At the DFT-PBEsol level, Ge3 Ni2 Sc1 in I4/mmm, #139 shows a DOS within ~0.4 eV of E_F of 0.513 states/eV per atom, a Hill-averaged shear modulus G_H of 53.09 GPa, a Hill-averaged Young's modulus of 139.7 GPa, a C11 of 204.0 GPa, a C12 of 45.45 GPa and a C13 of 111.0 GPa.

At the DFT-r2SCAN level, the point defect V_Ni[0] in Hf2 Ni1 Si2 in C2/m, #12 (supercell of 30 atoms) (remark: doubtful: the average over energy may be far from the value at the Fermi level itself, and can even change the other way) shows a DOS within ~0.4 eV of E_F of 0.455 states/eV per atom.

At the DFT-r2SCAN level, Mg3 Pd2 Ru1 Sn3(10-10) in P-62m, #189 (13.1 Å slab) shows a surface energy per unit area of 1.1 J m-2.

According to DFT-r2SCAN, the point defect B_Al[0] in Al1 B8 Mg3 in P6/mmm, #191 (pure-element reservoirs, 48-atom supercell) has a formation enthalpy of 3.1 eV.

At the DFT-r2SCAN level, Ba1 Pb3(0001) in R-3m, #166 (5.7 Å slab) shows a surface energy per unit area of 0.3 J m-2.

At the DFT-PBEsol level, Al1 Rh2 Ta1(110) in P4/mmm, #123 (6.1 Å slab) shows a workfunction of 4.7 eV.

According to HISS, Al4 Co1 Cu2(110) in C2/m, #12 (7.9 Å slab) has a DOS within ~0.2 eV of E_F of 0.281 states/eV per atom.

According to GAM, Bi1 Br1 Ca4 Te2(100) in I4/mmm, #139 (9.4 Å slab) (remark: doubtful: it includes the strain energy of another functional's geometry) has a surface energy per unit area of 0.2 J m-2.

According to DFT-PBEsol, the (101) surface of MnAu4Ag in P4/mmm (12.5 Å film) (remark: not the ground state; doubtful) has a spin polarisation in the vicinity of the Fermi level of -23.43 %.

According to r²SCAN-L, a sheet of Br6 Ca1 Sn2 in C2/m, #12 (2 ML) has a CBM depth below vacuum of 3.9 eV.

At the PET-MAD-S 1.6 (machine-learned potential) level, the point defect Pd_Ag in Ag2 Ba5 Sn1 in Fmmm, #69 (substituted fraction x = 1/8) shows a substitutional energy of -0.7 eV.

According to DFT (LDA), Bi substituting for Se in a sheet of MgPSe3 (1 in 24) (remark: doubtful) has a CBM depth below vacuum of 5.2 eV.

At the DFT-PBEsol level, the point defect W_Nb in N3 Nb1 Ta2 in P-6, #174 (substituted fraction x = 1/6) shows a DOS within ~0.4 eV of E_F of 0.178 states/eV per atom.

According to DFT-PBEsol, P2 Pb3 Se6 in P-3, #147 (remark: doubtful) has an average electronic part of the relative permittivity of 12.97 and a directionally averaged long-wavelength refractive index of 3.602.

At the HISS level, Ga4AlN3P2 in C2 shows a m_e* of 0.35 m_e.

At the r²SCAN+SOC level, the point defect Pt_Al[0] in Al1 Pt1 Y2 in P4/mmm, #123 (supercell of 32 atoms) shows a DOS within ~0.4 eV of E_F of 0.457 states/eV per atom.

According to OFR2, the point defect Fe_Ni (site 1 of 2) in G-phase Ti6Ni7Al16 (substituted fraction x = 1/7) (remark: doubtful: it includes the strain energy of another functional's geometry) has a substitutional energy of 0.6 eV.

According to DFT-r2SCAN, Cr1 V3 in C2/m, #12 has a compression modulus of 211 GPa.

At the PET-MAD-S 1.6 (machine-learned potential) level, Sc substituting for Ti (site 2 of 3) in TiCu2Al in P4mm (1 in 12) shows a substitutional energy of 0.3 eV.

According to DFT-r2SCAN, the point defect Ir_Hf in rock-salt hafnium monocarbide in Fm-3m, #225 (substituted fraction x = 1/16) has a substitutional energy of 4.7 eV.

According to DFT-PBEsol, ordered Mg0.5Hg0.5O in R-3m, #166 has a Hill-averaged shear modulus G_H of 29.42 GPa, a Hill-averaged Young's modulus of 80.60 GPa, a C11 of 143.8 GPa, a C12 of 48.14 GPa, a C13 of 57.32 GPa and a C33 of 411.5 GPa.

At the MACE-MPA-0 (machine-learned potential) level, As4 Ga2 Mg1 Si1(100) in I-42m, #121 (8.7 Å slab) shows a surface energy per unit area of 1.0 J m-2.

At the TM level, the point defect Hf_Zr in Cs2 Se3 Zr1 in Cmcm, #63 (substituted fraction x = 1/4) shows a calculated widest DOS gap near the Fermi level E_F of 1.535 eV and a calculated ε(lowest unoccupied) − ε(highest occupied) of 1.535 eV.

At the optB88-vdW level, the point defect Ge_Si[0] in Ge7 Si2 Sn3 in C2, #5 (supercell of 36 atoms) shows a DOS within ~0.4 eV of E_F of 0.070 states/eV per atom.

At the DFT-HSE06 level, a neutral Se vacancy (site 1 of 2) in a sheet of Mo2SSe2Te (36-atom cell) shows a calculated widest DOS gap near the Fermi level E_F of 1.310 eV and a calculated ε(lowest unoccupied) − ε(highest occupied) of 1.310 eV.

At the r²SCAN+rVV10 level, Br3 I3 Mg2 Mn1 in P1, #1 shows an atomic volume of 31 Å^3/atom.

At the DFT-r2SCAN level, Al3 Ni2 Pd1(110) in P4/mmm, #123 (4.1 Å slab) shows a workfunction of 4.8 eV.

According to GAM, Sc1 Ti3(001) in Pmmn, #59 (5.2 Å slab) has a DOS within ~0.2 eV of E_F of 2.222 states/eV per atom.

At the DFT-PBEsol level, Pt8 Te1(001) in I4/mmm, #139 (7.9 Å slab) shows a DOS within ~0.2 eV of E_F of 1.173 states/eV per atom.

At the r²SCAN+SOC level, the (101) surface of Zr2TiZn3 in P4/mmm (12.2 Å film) shows a calculated electronic band gap of 0.0 eV.

According to DFT-r2SCAN, Co1 Mn2 O6 Ti1 in R3, #146 has a largest local spin magnetic moment μ_spin of 4.351 Bohr magnetons.

At the DFT-HSE06 level, Au1 Ba2 P1(11-20) in R-3m, #166 (18.5 Å slab) shows a CBM depth below vacuum of 2.5 eV.